Calculated properties

DFT-r2SCAN run on LiNbRuPb [F4̄3m] (remark: without LO-TO splitting) finished: highest Γ-point phonon frequency = 389 cm-1